First-principles data

Compound, Symmetry, System, Method, Density of electronic states g(E) within roughly 0.4 eV on either side of the Fermi level [states/eV per atom]
Al5Ag4, C2/m, "neutral Al vacancy (next to 6 Ag and 6 Al), 27-atom simulation cell", v2-sregTM, 0.286
Cu2SiSe4, I-42m, "neutral Cu on the Si site, 35-atom simulation cell", HSE06, 0.580
Cu4Ca2GeAs3, P-4m2, "neutral As on the Cu site (site 1 of 3), 30-atom simulation cell", HSE06, 0.163
NiPt3La4, Pmm2, "neutral native Ni interstitial, 32-atom simulation cell", r²SCAN, 0.708